{"compound": "La2YIn3Se5S", "space_group": "P1", "method": "HSE06", "mean atomic volume [Å³ per atom]": 30.4}
{"compound": "Mn2FeSn", "space_group": "F-43m", "method": "PET-OMat-S (machine-learned potential)", "mean atomic volume [Å³ per atom]": 13.5}
{"compound": "LiTbSe2", "space_group": "R-3m", "method": "SevenNet-0 (machine-learned potential)", "mean atomic volume [Å³ per atom]": 23.6}
{"compound": "Ba2SnPbRh2Ge4", "space_group": "Amm2", "method": "HSE06", "mean atomic volume [Å³ per atom]": 23.1}